Simulation summary

According to PBEsol on HSE06 geometries, an O antisite on the N site paired with a vacant Si site in orthorhombic disilicon dinitride oxide (Si2N2O) (Cmc21) (charge -2, spin 1/2, about C1 symmetry, nucleus: Si with 1 O at 1.63 Å and 3 N at 1.66 to 1.73 Å, 1.66 Å from the atom with the most spin) (remark: the isotropic part lacks core polarization) has an A_iso(²⁹Si) of 16.8 MHz and a ²⁹Si anisotropic hyperfine parameter b (with A∥ = a + 2b) of -1.61 MHz. According to PBEsol on HSE06 geometries, Sn on Si's site next to interstitial O in alpha-quartz SiO2 (P3221) (charge +1, spin 1/2, about C1 symmetry, nucleus: Si with 4 O at 1.61 to 1.62 Å, 3.67 Å from the atom with the most spin) (remark: the isotropic part lacks core polarization) has an A_iso(²⁹Si) of 0.53 MHz and a ²⁹Si anisotropic hyperfine parameter b (with A∥ = a + 2b) of -0.26 MHz. At the HSE level, Si on N's site next to a vacancy of N in beta-Si3N4 (P63/m) (charge -3, spin 1/2, on the N site with 3 Si at a mean 1.74 Å and the N site with 3 Si at a mean 1.74 Å, about C1 symmetry, nucleus: Si with 3 Si at 2.18 to 2.20 Å, part of the defect, 3.39 Å from the atom with the most spin) (remark: the isotropic part lacks core polarization) shows an A_iso(²⁹Si) of 21.6 MHz and a ²⁹Si anisotropic hyperfine parameter b (with A∥ = a + 2b) of 2.57 MHz. At the DD-PBE0 on HSE06 geometries level, interstitial Tc in diamond cubic Si (Fd-3m) (charge -1, spin 1, about Td symmetry, nucleus: Si with 4 Si at 2.35 to 2.36 Å, 4.49 Å from the atom with the most spin, mean of 12 alike) (remark: sensitive to the k-mesh; the isotropic part lacks core polarization) shows an A_iso(²⁹Si) of -11.7 MHz and a ²⁹Si anisotropic hyperfine parameter b (with A∥ = a + 2b) of -0.32 MHz. According to HSE, a vacant C site in beta-silicon carbide (3C polytype, charge +1, spin 1/2, about Cs symmetry, nucleus: Si with 4 C at 1.88 to 1.89 Å, 3.03 Å from the atom with the most spin, mean of 4 alike) (remark: the isotropic part lacks core polarization) has an A_iso(²⁹Si) of -10.4 MHz and a ²⁹Si anisotropic hyperfine parameter b (with A∥ = a + 2b) of -1.33 MHz. According to HSE, C on Si's site next to a vacancy of Si in zinc-blende SiGe (F-43m) (an ordered alloy, charge -1, spin 1/2, about Cs symmetry, nucleus: Si with 4 Ge at 2.39 to 2.50 Å, 4.29 Å from the atom with the most spin, mean of 2 alike) (remark: the ground state is unsure; may be spin-contaminated; rough, as it's sensitive to the k-mesh; the isotropic part lacks core polarization) has an A_iso(²⁹Si) of 11.0 MHz and a ²⁹Si anisotropic hyperfine parameter b (with A∥ = a + 2b) of 2.49 MHz. According to HSE, a vacancy of Hf next to interstitial H in HfSiO4 (I41/amd) (charge 0, spin 1/2, about C1 symmetry, nucleus: Si with 4 O at 1.60 to 1.70 Å, 1.7 Å from the atom with the most spin) (remark: this charge is never the stable one; the isotropic part lacks core polarization) has an A_iso(²⁹Si) of 32.5 MHz and a ²⁹Si anisotropic hyperfine parameter b (with A∥ = a + 2b) of -1.00 MHz.